Simulation summary

r²SCAN gives IrZnAgF6 (space group No. 163) a hole effective mass in the ab plane of 7.6 mₑ and a m*_h,∥c of 5.4 mₑ. r²SCAN+rVV10 gives C5H11NO5 (space group Cc) a m*_h,∥c of 3.2 mₑ and a hole effective mass perpendicular to the bc plane of 25 mₑ. r²SCAN+rVV10 predicts that BeCsP (space group No. 12) has a m_h* along b of 0.18 mₑ and a hole effective mass m_h* at 17° from the (001) normal of 20 mₑ. r²SCAN+rVV10 gives C5H6AgNO3 (space group No. 14) a hole effective mass m_h* at 19° from the (001) normal of 12 mₑ and a m_h* along b of 18 mₑ. r²SCAN+rVV10 gives C4H7NO4 (space group No. 4) a hole mass along an axis tilted 8° from [10−1] of 0.90 mₑ, a m_h* along b of 5.4 mₑ and a m_h* (22° from a*) of 12 mₑ. r²SCAN predicts that YbAsO4 (space group No. 141) has a hole effective mass in the ab plane of 20 mₑ and a m*_h,∥c of 9.1 mₑ. r²SCAN+rVV10 gives PaTl8Se6 (space group No. 148) a m*_h,∥c of 39 mₑ. r²SCAN+rVV10 gives KAg2Zn2Cl7 (space group R32) a hole effective mass in the ab plane of 1.5 mₑ. r²SCAN gives GaOF (space group P41212) a hole effective mass in the ab plane of 2.6 mₑ and a m*_h,∥c of 11 mₑ. r²SCAN+rVV10 gives C6H5FN2O4 (space group Pc) a m*_h,∥c of 7.0 mₑ and a m_h* along b of 7.3 mₑ. r²SCAN gives ReAcO4F2 (space group No. 1) a hole mass along an axis tilted 8° from [1−10] of 3.5 mₑ, a hole effective mass m_h* at 10° from the (001) normal of 10 mₑ and a hole mass along an axis tilted 5° from [110] of 25 mₑ. r²SCAN predicts that RuCa2P4 (space group No. 14) has an effective hole mass along a direction 17° from the a axis of 0.52 mₑ, a m_h* along b of 0.77 mₑ and a hole effective mass m_h* at 17° from the (001) normal of 1.2 mₑ.